{"formula": "BaScSn", "sg": "No. 129", "xc": "mBEEF", "N(E) within ~0.2 eV of EF [states/eV per atom]": 1.153}
{"formula": "TiNbCN", "sg": "P4/mmm", "case": "on the lattice of ZrNbCN", "xc": "r2SCAN meta-GGA", "N(E) within ~0.2 eV of EF [states/eV per atom]": 0.439, "mean carrier speed at the Fermi energy [10⁵ m/s]": 6.535}
{"formula": "NiSn2", "sg": "No. 225", "xc": "OFR2", "N(E) within ~0.2 eV of EF [states/eV per atom]": 0.389, "mean carrier speed at the Fermi energy [10⁵ m/s]": 8.332}
{"formula": "V5RuGa2", "sg": "No. 115", "xc": "DFT (PBEsol)", "N(E) within ~0.2 eV of EF [states/eV per atom]": 1.088, "VRH shear modulus G [GPa]": 90.89, "E_VRH [GPa]": 237.8, "C11 [GPa]": 352.0, "C12 [GPa]": 132.2, "C13 [GPa]": 127.2}